Simulation summary

A C atom (in C3H7Cl2Si; bonded to 2 H, C and Si) of reacted Si(nPr)Cl3 (split into C3H7Cl2Si (on Ti) and Cl (on Ti)) on bare TiN(100) (coverage 0.86 per nm²) was studied in PBEsol ΔSCF on r2SCAN+rVV10 geometries (remark: its lab check passed, but had no case like this; other products may be lower; the hole is probably overscreened in this small cell; a charge-transfer final state, so the main line may lie higher), where its C 1s XPS peak position on a Fermi-referenced binding-energy scale calibrated with one measured line equals 284.53 eV. the transition state in the aqueous cleavage of the In-O bond of In(OH)2(H2O)-OZn(OH)(H2O)2 (a cluster model of an oxide of In, Ga, Zn or Sn, such as IGZO or ITO) by acid hydrolysis with H3O⁺ (3 further explicit waters, etchant at 1 mol/L, hydrolysis; at this point: In-O breaks) was studied in B3LYP-D4/C-PCM, where its length of the In–O bond to the leaving group equals 2.864 Å and its modulus of the imaginary frequency ωi equals 112 cm⁻¹. P42/nmc tetragonal HfO2 containing 6.25% yttrium and 6.25% niobium on the metal sites (clamped to the polar phase's (001) plane at -2% biaxial strain, in its own lowest orientation, one quasi-random Hf28Y2Nb2O64 cell) was studied in LDA (remark: not checked against measurements; the tetragonal cell is distorted, and is tetragonal only on average), where its mean optical dielectric constant equals 5.21. polar orthorhombic (Pca2_1) HfO2, Si on 6.25% of cation sites, dopants filling adjacent cation planes in turn, planes normal to the polar phase's c axis (stress-free, Hf30Si2O64 cell) was studied in r2SCAN+rVV10 (remark: not checked against measurements; uncertain, as one strain is very soft), where its bulk modulus (Voigt–Reuss–Hill average) equals 206 GPa and its isotropic aggregate shear modulus, (GV + GR)/2 equals 97 GPa. monoclinic (P21/c) Hf0.5Zr0.5O2 with Er on 12.5% of the cation sites and compensating vacancies on 3.12% of the O sites (stress-free, one quasi-random Hf14Zr14Er4O62 cell) was studied in r2SCAN+rVV10 (remark: not checked against measurements), where its mean optical dielectric constant equals 4.59. cerium-doped ZrO2, antipolar orthorhombic phase (Pbca), dopant concentration 6.25% of cation sites (clamped to the polar phase's (111) plane at -1% biaxial strain, in its own lowest orientation, one quasi-random Zr30Ce2O64 cell) was studied in HSE06 on r2SCAN+rVV10 geometries (remark: not checked against measurements), where its calculated Eg (counting any defect levels) equals 4.19 eV. the metathesis reaction WCl5 + Zn(C2H5)2 → W(C2H5)Cl4 + Zn(C2H5)Cl in the gas phase was studied in ωB97M-V//ωB97X-D3(BJ), where its Eckart tunneling coefficient of the highest-lying transition state at 100 °C equals 1, its Eckart tunneling coefficient of the highest-lying transition state at 200 °C equals 1, its Eckart tunneling coefficient of the highest-lying transition state at 300 °C equals 1 and its Eckart tunneling coefficient of the highest-lying transition state at 400 °C equals 1. Within DD-RSH-CAM, Si in an interstitial position in h-BN is found to have a d_min(Si–B), q = -3 of 1.98 Å. Within transition-state theory on rev-vdW-DF2//r2SCAN+rVV10 (no better than guessing on published processes), the initial uptake of tricarbonyl(trimethylenemethane)ruthenium after the inhibitor trimethoxy(propyl)silane (100 Pa; a layer with a one-molecule gap in each cell wherever it stays) on bare Ru(0001) versus amorphous SiO2 with 4.1 OH per nm² (precursor at 10 Pa) (remark: this method missed its lab check on sticking probabilities; first steps on ideal surfaces, not a film's selectivity; one patch of a glass that a learned potential made; the limits are for a further step that takes 1 s or no time; the reference surface relaxed to a lower form; the slab has a lower form; this approach missed its lab check on selectivity; uptake on Ru(0001) may be too high) is found to have a lower bound on the orders of magnitude by which uptake is faster on Ru(0001) than on SiO2 at 250 °C of 7.9, a lower bound on the orders of magnitude by which uptake is faster on Ru(0001) than on SiO2 at 350 °C of 7.5, an upper limit of log10 of the uptake rate on Ru(0001) over that on SiO2 at 250 °C of 10.3 and an upper limit of log10 of the uptake rate on Ru(0001) over that on SiO2 at 350 °C of 11.6. An F atom (in FS; bonded to S) of reacted SF4 (split into FS (on Si) and 3 × F (on Si)) on clean Si(100)-p(2×2) surface with asymmetric dimers (coverage 0.85 per nm²) was studied in HSE06 ΔSCF on r2SCAN+rVV10 geometries (remark: not checked against measurements; other products may be lower; less sure, as electrons probably drifted into a level that the hole pulls down), where its shift in fluorine 1s binding energy from the average for nonequivalent fluorine atoms bonded to sulfur in SF4 vapor equals -4.05 eV. Within transition-state theory with Eckart tunneling on r2SCAN-D4//ωB97X-D3(BJ), the gas-phase addition Mo((CH3)3CN)2(N(CH3)2)2 + NH3 → Mo((CH3)3CNH)((CH3)3CN)(N(CH3)2)2(NH2) (remark: not checked against measurements; may be far slower at low pressure) is found to have a log₁₀[k∞(100 °C)/(cm³ molec⁻¹ s⁻¹)] of -28.0, a log₁₀[k∞(200 °C)/(cm³ molec⁻¹ s⁻¹)] of -25.3, a log₁₀[k∞(300 °C)/(cm³ molec⁻¹ s⁻¹)] of -23.4 and a log₁₀[k∞(400 °C)/(cm³ molec⁻¹ s⁻¹)] of -22.1. Within r2SCAN+rVV10//rev-vdW-DF2, the reaction Ru(Cp)* → Ru* + (Cp)* on Al-terminated RuAl(100) (remark: the same calculation in rev-vdW-DF2 missed its lab check; no saddle, and the path may rise further; the top lies below the separated reactants or products) is found to have a maximum energy along the proposed reaction path, relative to the adsorbed reactant of 1.60 eV. the reaction Mo(CH2CHCH2)Cp(CO)2* → Mo(cyclo[CCHCHCHCH])(CH2CHCH2)(CO)2* + H* on Mo(110) precovered with 4.6 H per nm² (1.75 nm² cell) was studied in harmonic transition-state theory on RPBE//rev-vdW-DF2 (remark: the barrier may be far too high, as the path may not begin at the reactant's lowest pose; may be too fast, as any rise to the separated fragments isn't counted), where its log10 of the probability of reaction per impinging gas molecule at 300 °C, provided the layer does not block it equals 0.0. Within r²SCAN, B on Al's site next to interstitial H in wurtzite AlN in P63mc (charge +1) (remark: such values missed their lab check, which had only other elements) is found to have a mean initial-state Al 2p binding energy shift of 2 atoms at 3.4 Å from the defect centre, relative to the pristine crystal of 0.63 eV. Within r²SCAN, an In atom (bonded to 5 O and 1 H; to 6 O without the defect; 2.11 Å from the defect) at an O vacancy holding one H (charge +1; as H on metal; the missing O was bonded to 3 In and 1 Ga; nearest metals Ga at 1.9 Å, In at 2.2 Å, In at 2.4 Å, In at 2.6 Å and Ga at 3.6 Å) in amorphous InGaZnO4 (remark: such values missed their lab check, which had only other elements; a learned potential made the glass) is found to have a ¹¹⁵In C_Q of 182 MHz and a quadrupolar asymmetry of 0.29. Within HSE06 on r2SCAN+rVV10 geometries, anatase-type TiO2 containing 1 oxygen vacancy and 2 Ti-site Er for every 16 formula units (lowest arrangement found, stress-free) (remark: the same calculation in r2SCAN+rVV10 missed its lab check; the rutile cell can't hold a distortion that may lower it; the anatase cell is probably only metastable; these methods wrongly put other TiO2 phases below rutile) is found to have a ΔE vs. rutile of -78.5 meV per formula unit. the reaction TaF4(NCO)(g) + e⁻ → TaF4(g) + NCO⁺(g) + 2e⁻ was studied in r2SCAN-D4//ωB97X-D3(BJ) (remark: not checked against measurements), where its reaction threshold energy from thermochemistry at 0 K equals 16.35 eV. Within harmonic transition-state theory on rev-vdW-DF2, the Co(CH2CHCH2)(CO)3* fragmentation step giving Co(CH2CHCH2)(CO)2* + CO* on a CoSi(100) slab with an Co/Si mixed termination (remark: this method missed its lab check on barriers) is found to have a log10 of the forward rate constant in s⁻¹ at 200 °C of 9.9, a log10 of the forward rate constant in s⁻¹ at 300 °C of 10.6, a log10 of the forward rate constant in s⁻¹ at 400 °C of 11.1, a log10(k_rev/s⁻¹) at 300 °C, per site at unit coverages of -7.7 and a log10 of the reactive sticking coefficient at 300 °C of 0.0. Within r2SCAN-D4//ωB97X-D3(BJ), the gas-phase reaction MoO2Br2 + SiCl(OSiH3)3 → MoO(OSi(OSiH3)3)Br2Cl (second reactant: a molecular model of a chloride; surface modeled: silica) (remark: not checked against measurements; the new group bends back onto the metal, which a surface may not allow) is found to have a H(products) − H(reactants) at 298 K of -42.8 kJ/mol. Within r2SCAN-D4//ωB97X-D3(BJ), the process e⁻ + CH3CF2CH3 → CH3CF2⁻ + CH3 (DEA, gas phase) (parent molecule: 2,2-difluoropropane) (remark: not checked against measurements) is found to have a reaction threshold energy from thermochemistry at 0 K of 3.20 eV. Within HSE, tetragonal (P42/nmc) ZrO2 with Sc on 3.12% of the cation sites and V on 3.12% of the cation sites (stress-free, one quasi-random Zr30ScVO64 cell) (remark: not checked against measurements) is found to have a mean optical dielectric constant of 4.75. A B atom (in BCl2; bonded to 2 Cl, and to N of the surface) of reacted BCl3 (split into BCl2 (on N) and Cl (on Ga)) on bare, unpassivated (10-10) GaN (coverage 1.01 per nm²) was studied in PBEsol ΔSCF on r2SCAN+rVV10 geometries (remark: its lab check passed, but had no case like this; other products may be lower; less sure, as electrons probably drifted into a level that the hole pulls down), where its binding energy Eb of the boron 1s level with respect to the vacuum level of the surface without adsorbates (calibrated to one measured line) equals 197.62 eV. Within HSE06 on r2SCAN geometries, an O atom (bonded to 1 Ga and 2 Zn; 3.09 Å from the defect) at an O vacancy (charge 0; the missing O was bonded to 1 In, 1 Ga and 1 Zn; nearest metals Zn at 1.7 Å, In at 2.0 Å, Ga at 2.6 Å, Zn at 3.2 Å and Ga at 3.6 Å) in a-In–Ga–Zn–O with cation ratio In:Ga:Zn = 1:3:2 (remark: such values missed their lab check; a learned potential made the glass) is found to have a ¹⁷O quadrupole coupling constant (C_Q) of 5.16 MHz. Within r2SCAN + dilute-defect thermodynamics with r2SCAN vibrations, Zr vacancy in ZrSi2 in Cmcm (remark: this method missed its lab check on diffusion in compounds) is found to have a log₁₀ of the thermal-equilibrium defect concentration per lattice site at 400 °C at exact stoichiometry of -8.3, a log10 of the equilibrium defect concentration per lattice site at 400 °C with 0.2 at.% excess Si of -2.5 and a log10 of the equilibrium defect concentration per lattice site at 400 °C with 0.2 at.% excess Zr of -19.7. an isolated system of two neutral technetium atoms (lowest electronic state found, head-on collision, by centre-of-mass energy) was studied in scalar-relativistic PBE0 (remark: not checked against measurements), where its minimum approach distance at an energy of 1 eV equals 1.627 Å, its minimum approach distance at an energy of 3 eV equals 1.575 Å, its minimum approach distance at an energy of 10 eV equals 1.468 Å, its minimum approach distance at an energy of 30 eV equals 1.318 Å, its minimum approach distance at an energy of 100 eV equals 1.108 Å and its minimum approach distance at an energy of 300 eV equals 0.902 Å. The reaction Si-N + NH3 → Si-NH2 + H-N of one molecule with one Si-N bond in silicon-rich amorphous SiN:H containing 13 at.% hydrogen (modeled as Si52N56H16) (at one 1.78 Å bond picked for a low transition state, with the attacked Si bonded to 3 N and 1 Si, and the leaving N to 3 Si at angles of 103° and 113° to the bond, in the product) was studied in r2SCAN+rVV10 (remark: the glass is a bond-switching model), where its attacked-Si Bader charge equals 2.60 e, its QTAIM charge of the leaving N atom equals -2.00 e, its Bader effective charge of the N atom originating from the molecule equals -1.58 e and its Bader effective charge of the H atom that undergoes transfer equals 0.46 e. Within r²SCAN, polar orthorhombic (Pca21) Hf0.5Zr0.5O2 with La on 6.25% of the cation sites, Ge on 3.12% of the cation sites and compensating vacancies on 1.56% of the O sites (stress-free, one quasi-random Zr15Hf14La2GeO63 cell, single domain, axis 1 the long one and 3 along the polarization as counted from fluorite) (remark: not checked against measurements) is found to have an elastic tensor component C44 of 78 GPa, an elastic tensor component C55 of 66 GPa and an elastic tensor component C66 of 102 GPa. gaseous RuS (name: ruthenium monosulfide) was studied in binary-encounter-Bethe (BEB) theory on Hartree-Fock orbitals with an ωB97M-V threshold (remark: not checked against measurements; Hartree-Fock's electronic state may differ from DFT's), where its total electron-impact ionization cross section at the peak equals 10.1 Å² and its electron energy E_max at peak ionization cross section equals 60 eV. Within r2SCAN+rVV10, the reaction Si-CH3 + NH3 → Si-NH2 + CH4 of one molecule with one Si-CH3 bond in hydrogenated amorphous silicon carbide (SiC:H) with 42% H (modelled as Si40C44H60) (at one 1.88 Å bond picked as typical, with the attacked Si bonded to 4 C, and the leaving C to 3 H and 1 Si at angles of 106°, 108° and 120° to the bond) (remark: the glass is a bond-switching model) is found to have a ZPE correction to the energy of the unreacted molecule next to the bond (relative to the free gas and bare glass) of 0.11 eV, a ZPE correction to the TS energy (relative to the gas-phase molecule and the empty glass) of -0.01 eV and a vibrational zero-point term in the reaction energy (starting from the free molecule and the gas-free glass, ending with the by-product as free gas) of -0.02 eV. Li on Zn's site in wurtzite ZnO in P63mc (in its lowest form at each charge) was studied in r²SCAN (remark: not checked against measurements), where its (-1/0) defect level above the top of the valence band equals 0.17 eV, its pressure coefficient of ε(0/-1) − EV equals 2 meV/GPa and its linear pressure coefficient of E_CBM − ε(0/-1) equals 8 meV/GPa. In experiments on ZnO (P63mc), the defect level above the valence band is 0.85 eV (for Li, acceptor, deep state, EPR). Within r2SCAN on r2SCAN+rVV10 geometries, a surface Pt atom (bonded to 9 Pt, and to O of the adsorbate; 0.1 Å above the adsorbate-free surface's top heavy atom) beside the adsorbed product of the step MoO2Cl2 → MoO2Cl* + Cl* on bare Pt(111) (coverage 0.94 per nm²) (remark: the program warned about the relaxation's electronic state; the product may have lower forms) is found to have a ground-state q_Bader(Pt) of 0.11 e and a Q_Bader of Pt (final state, incl. core-hole charge) of 0.13 e. Within PBE0-D3(BJ) on r2SCAN+rVV10 geometries, the reaction Si-O + H2 → Si-H + H-O of one molecule with one Si-O bond in OSG (SiCOH) with two methyl groups per three Si atoms (modeled as Si27C18O45H54) (at one 1.64 Å bond picked for a low transition state, with the attacked Si bonded to 3 O and 1 C, and the leaving O to 2 Si at an angle of 127° to the bond) (remark: the same calculation in r2SCAN+rVV10 missed its lab check on reaction energies; the glass is a bond-switching model) is found to have an E(product) − E(empty glass) − E(free molecule) of 0.98 eV.